Calculated properties

GaIn2N5Sc2 (Cm, no. 8), +1.5% shear strain between [100] and [010] | DFT-r2SCAN | m_h* (harmonic average over directions) 0.494 m₀ | strain energy per atom 0.583 meV atom⁻¹ | shear component of the stress tensor 1.066 GPa